r²SCAN predicts that KIn3 [#63] has a volume of 30 Å^3/atom.